Computed values

Within DFT (r2SCAN), Pb6Se3S2 [#12] is found to have an ω_max(Γ) of the simulation cell of 194.8 cm-1 and an enthalpy of mixing ΔH_mix from the C2/m end members Pb6S5 and Pb6Se5 of 7.074 meV atom⁻¹.
Within hybrid DFT (HSE06), SrCu2Al [#12] is found to have an ω_max(Γ) of the simulation cell of 305.1 cm-1.
Mo3WTe8 [#187] was studied in rev-vdW-DF2, where its ω_max(Γ) of the simulation cell equals 279.7 cm-1 and its enthalpy of mixing ΔH_mix from the P-6m2 end members MoTe2 and WTe2 equals -3.573 meV atom⁻¹.
Within hybrid DFT (HSE06), KRhTeSe [#160] is found to have an ω_max(Γ) of the simulation cell of 229.4 cm-1 and an enthalpy of mixing ΔH_mix from the R-3m end members KRhSe2 and KRhTe2 of 6.692 meV atom⁻¹.
Cs2CaCl4 [#139] was studied in DFT (PBEsol), where its ω_max(Γ) of the simulation cell equals 281.4 cm-1.
Tl2TaSI5 [#107] was studied in DFT (r2SCAN), where its ω_max(Γ) of the simulation cell equals 482.5 cm-1.
CrHfAs2 [#164] (ε_biax = +1% in the (0001) plane) was studied in PET-OMat-S (machine-learned potential), where its ω_max(Γ) of the simulation cell equals 232.2 cm-1, its total energy per atom referenced to zero strain equals 1.852 meV atom⁻¹ and its average in-plane stress (σ_xx + σ_yy)/2 (tensile > 0) equals 1.321 GPa.
Zn2AlGa3O8 [#166] was studied in r2SCAN+D4, where its ω_max(Γ) of the simulation cell equals 732.3 cm-1 and its enthalpy of mixing ΔH_mix from the Fd-3m end members ZnGa2O4 and ZnAl2O4 equals 5.614 meV atom⁻¹.
Within DFT (r2SCAN), Sc2InAl2GaN6 [Pm] is found to have an ω_max(Γ) of the simulation cell of 714.9 cm-1 and an enthalpy of mixing ΔH_mix from the Pm end members Sc2InGa3N6 and Sc2InAl3N6 of 10.47 meV atom⁻¹.
Within hybrid DFT (HSE06), AlIn3S6 [#8] is found to have an ω_max(Γ) of the simulation cell of 495.7 cm-1 and an enthalpy of mixing ΔH_mix from the I41md end members In2S3 and Al2S3 of -2.806 meV atom⁻¹.
Within rVV10, HfZr2Se6 [P-31m] is found to have an ω_max(Γ) of the simulation cell of 226.3 cm-1.
Al2In2N2PAs [Cm] was studied in PET-OMat-S (machine-learned potential), where its ω_max(Γ) of the simulation cell equals 650.3 cm-1 and its enthalpy of mixing ΔH_mix from the Cm end members In4N2PAs and Al4N2PAs equals 11.40 meV atom⁻¹.
MnOsSi4 [#123] was studied in PET-OMat-S (machine-learned potential), where its ω_max(Γ) of the simulation cell equals 529.2 cm-1.
Hf3ZrIr4As4 [P-43m] was studied in DFT (PBEsol), where its ω_max(Γ) of the simulation cell equals 240.1 cm-1 and its enthalpy of mixing ΔH_mix from the F-43m end members ZrIrAs and HfIrAs equals -0.388 meV atom⁻¹.
Hf2ZnIn [P4/mmm] was studied in PET-OMAD-S (machine-learned potential), where its ω_max(Γ) of the simulation cell equals 196.5 cm-1.
Within PET-OMat-S+D3(BJ) (machine-learned potential), antimony telluride iodide [#156] is found to have an ω_max(Γ) of the simulation cell of 181.5 cm-1.
Within r2SCAN+D3(BJ), titanium orthosilicate [#65] is found to have an ω_max(Γ) of the simulation cell of 883.6 cm-1.
BaSrBiTaO6 [#146] was studied in r2SCAN+D3(BJ)-ATM, where its ω_max(Γ) of the simulation cell equals 774.6 cm-1 and its enthalpy of mixing ΔH_mix from the R-3 end members Ba2BiTaO6 and Sr2BiTaO6 equals 5.197 meV atom⁻¹.
Within DFT (r2SCAN), Cs2NiF5 [#123] is found to have an ω_max(Γ) of the simulation cell of 582.8 cm-1 and a highest spin magnetic moment among all atomic sites of 0.837 μB.
CsKCd2SPo2 [#8] was studied in hybrid DFT (HSE06), where its ω_max(Γ) of the simulation cell equals 306.7 cm-1 and its enthalpy of mixing ΔH_mix from the C2/m end members Cs2Cd2SPo2 and K2Cd2SPo2 equals 2.110 meV atom⁻¹.
CsRb3Pt2H4 [#38] was studied in BEEF-vdW, where its ω_max(Γ) of the simulation cell equals 1869 cm-1.
Within DFT (r2SCAN), SnGeTe2 [#6] is found to have an ω_max(Γ) of the simulation cell of 146.1 cm-1 and an enthalpy of mixing ΔH_mix from the R3m end members GeTe and SnTe of 17.25 meV atom⁻¹.
Within DFT (PBEsol), spinel magnesium orthogermanate is found to have an ω_max(Γ) of the simulation cell of 742.9 cm-1.
Within PET-MAD-S 1.6 (machine-learned potential), Cd3HgTe4 [#38] is found to have an ω_max(Γ) of the simulation cell of 151.0 cm-1 and an enthalpy of mixing ΔH_mix from the P42/mnm end members CdTe and HgTe of 2.375 meV atom⁻¹.